{"formula": "Al5 Hf1 Mn1 Ni1", "sg": "I4mm", "xc": "r²SCAN", "magnitude of the Mn quadrupole coupling constant [MHz]": 11.5, "highest NQR transition frequency for Mn [MHz]": 3.45, "Vzz at the Ni nucleus [×10²¹ V/m²]": 1.19, "EFG asymmetry parameter η at the Ni site": 0.00, "magnitude of the Ni quadrupole coupling constant [MHz]": 4.65, "highest NQR transition frequency for Ni [MHz]": 2.33}